DFT results

GGA-PBEsol run on FeCoSi in Pnma, (010) face, 3.7 Å thick film finished: specific surface energy = 2.3 J/m²
LDA run on MnPdAl2 in P4/mmm, (110) face, 8.0 Å thick film (remark: doubtful: it includes the strain energy of another functional's geometry) finished: specific surface energy = 2.0 J/m²